{"formula": "CoAg2Cu", "sg": "P-6m2", "case": "+1% biaxial strain in the (0001) plane", "xc": "DFT (PBE)", "cell parameter a [Å]": 2.786, "c-axis lattice parameter [Å]": 8.922, "crystallographic density Dx [g/cm3]": 9.364, "average nearest-neighbor distance [Å]": 2.749, "shortest Co nearest-neighbour distance [Å]": 2.751, "maximum distance from Co to its first-shell neighbors [Å]": 2.786}
{"formula": "tetragonal I1 Na1 Si1 Sr2", "sg": "P4mm", "case": "under uniaxial strain of +2% in the [001] direction, other dimensions fixed", "xc": "DFT (PBEsol)", "average nearest-neighbor distance [Å]": 3.036, "shortest Sr nearest-neighbour distance [Å]": 3.061, "maximum distance from Sr to its first-shell neighbors [Å]": 3.411}
{"formula": "TiNiSi2", "sg": "Pmn21", "xc": "DFT (PBE)", "DOS within ~0.2 eV of EF [states/eV per atom]": 0.364}
{"formula": "Zn2SeTe", "sg": "P3m1", "case": "+3% uniaxial strain along [0001]", "xc": "DFT (PBE)", "E_strain [meV/atom]": 5.903, "axial stress under uniaxial loading (tensile positive) [GPa]": 2.489}
{"formula": "monoclinic Al1 Ga1 O3", "sg": "Cm", "case": "biaxially strained by -3% in the (010) plane", "xc": "DFT (PBE)", "maximum distance from O to its first-shell neighbors [Å]": 2.101, "εzz (z normal to the (010) plane) [%]": 1.787}
{"formula": "trigonal Se8 Ta1 Ti3", "sg": "P3̄m1", "case": "biaxially strained by +3.6% in the (0001) plane", "xc": "GFN1-xTB (tight binding)", "remark": "doubtful: it relaxed to a cell whose proportions differ from the given one's by over 8%", "DOS within ~0.4 eV of EF [states/eV per atom]": 1.004, "E_strain [meV/atom]": 17.41, "mean in-plane stress σ∥ (positive = tensile) [GPa]": 3.529}
{"formula": "B1 lithium chloride", "case": "ε_biax = +3% in the (111) plane, all other strains zero", "xc": "DFT (PBEsol)", "lowest zone-centre optic mode frequency (negative when imaginary) [cm⁻¹]": 168.9, "one-third of the trace of the high-frequency dielectric tensor": 3.002, "mean long-wavelength refractive index": 1.733, "birefringence (ne − no)": 0.000, "measured": "unstrained LiCl (Fm-3m): electronic permittivity 2.8 (square of refractive index); unstrained LiCl (NaCl type, Fm-3m): refractive index 1.662 (at 589 nm, 291 K)"}
{"formula": "cubic lanthanum aluminate", "sg": "Pm3̄m", "case": "under uniaxial strain of +2% in the [110] direction, other dimensions fixed", "xc": "DFT (PBE)", "calculated band gap [eV]": 3.33, "measured": "unstrained LaAlO3 (amorphous): band gap 5.6 eV"}
{"formula": "monoclinic Cu₂V₂O₇ (copper pyrovanadate)", "sg": "C2/m", "case": "+1.12% shear deformation between [100] and [010]", "xc": "PBE+U", "magnetization M [Bohr magnetons per atom]": 0.00}
{"formula": "TaNb3C2N2", "sg": "Pm", "xc": "DFT (r2SCAN)", "ΔEf [eV per atom]": -0.85}
{"formula": "orthorhombic Hf1 N4 Ti2 Zr1", "sg": "Cccm", "xc": "LAK", "remark": "doubtful: it includes the strain energy of another functional's geometry", "ΔE relative to the I4̄m2 configuration [meV/atom]": -7.413}
{"formula": "trigonal Cd1 Hg1 S3 Zn1", "sg": "P3m1", "xc": "MACE-MPA-0 (machine-learned potential)", "ΔEf [eV per atom]": -0.50}
{"formula": "orthorhombic Ag11 Cu1 Sn4", "sg": "Pmm2", "case": "biaxially strained by +1.2% in the (001) plane", "xc": "DFT (PBE)", "remark": "doubtful", "E_strain [meV/atom]": 1.642}
{"formula": "monoclinic B6 Mg2 Ti1", "sg": "C2/m", "xc": "MACE-MPA-0 (machine-learned potential)", "mean atomic volume [A^3/atom]": 9.1}
{"formula": "tetragonal Ba2 Bi1 O6 Ta1", "sg": "P4/mmm", "xc": "SevenNet-0 (machine-learned potential)", "mean atomic volume [A^3/atom]": 16.3}
{"formula": "tetragonal C5 Hf1 Si4", "sg": "I4̄", "xc": "DFT (PBEsol)", "bulk modulus K [GPa]": 203}
{"formula": "cubic Ag1 F3 Mn1", "sg": "Pm3̄m", "xc": "DFT (PBE)", "remark": "not the ground state", "magnetization M [Bohr magnetons per atom]": 0.00}
{"formula": "monoclinic Nb1 O10 Ta3", "sg": "Pm", "xc": "r²SCAN+D3(BJ)", "calculated band gap [eV]": 2.58}
{"formula": "SrHgCl3", "sg": "R3c", "xc": "PET-MAD-S 1.6 (machine-learned potential)", "remark": "without LO-TO splitting", "highest Γ-point phonon frequency [cm⁻¹]": 223}
{"formula": "monoclinic Mo2 S3 Se5 W2", "sg": "Cm", "case": "ε_biax = +2% in the (100) plane, all other strains zero", "xc": "r²SCAN+D3(BJ)", "average nearest-neighbor distance [Å]": 2.470, "shortest S nearest-neighbour distance [Å]": 2.416, "maximum distance from S to its first-shell neighbors [Å]": 2.444}
{"formula": "hexagonal Au1 Li1 Te1", "sg": "P6₃/mmc", "xc": "PET-MAD-S 1.6 (machine-learned potential)", "lowest zone-centre optic mode frequency (negative when imaginary) [cm⁻¹]": -88.37}
{"formula": "rhombohedral Mg1 O2 Zn1", "sg": "R3̄m", "xc": "DFT (r2SCAN)", "ΔEf [eV per atom]": -2.25}
{"formula": "trigonal S5 Se1 Zn6", "sg": "P3m1", "xc": "PBEsol+D3", "remark": "doubtful: it includes the strain energy of another functional's geometry", "ΔEf [eV per atom]": -0.74}
{"formula": "NbRe", "sg": "Cmmm", "xc": "DFT (r2SCAN)", "DOS within ~0.2 eV of EF [states/eV per atom]": 0.528, "average electron speed at the Fermi level [10⁵ m/s]": 7.381}